With DFT (PBEsol), we obtain for face-centered cubic Ni (non-spin-polarized) (remark: doubtful) a density of states within about 0.4 eV of the Fermi level of 2.118 states/eV per atom.